DFT results

## NaMo3Se3 (space group P63/m), (0001) surface, 11.3 Å film
GGA-PBE results
mean distance to the nearest neighbour: 2.660 Å
distance between the film's outermost nuclei: 9.139 Å
shortest distance between two atoms: 2.480 Å

## IrPtAu2 (space group P-6m2), (11-20) surface, 8.3 Å film
DFT-LDA results
mean distance to the nearest neighbour: 2.610 Å
distance between the film's outermost nuclei: 7.063 Å
shortest distance between two atoms: 2.461 Å

## silver indium telluride (AgInTe$_2$) (space group R3m, rhombohedral), (11$\bar{2}$0) surface plane, 7.0 Å film
GGA-PBE results
mean distance to the nearest neighbour: 2.762 Å
distance between the film's outermost nuclei: 5.335 Å
shortest distance between two atoms: 2.721 Å

## matlockite-type BaFCl (space group P4/nmm, tetragonal), (100) surface plane, 6.6 Å film
GGA-PBE results
mean distance to the nearest neighbour: 2.761 Å
distance between the film's outermost nuclei: 4.812 Å
shortest distance between two atoms: 2.518 Å